Simulation summary

We ran PBEsol on W$_{5}$Mo [C2/m, #12] and found that its average W-site bond length (first coordination sphere) is 2.887 Å.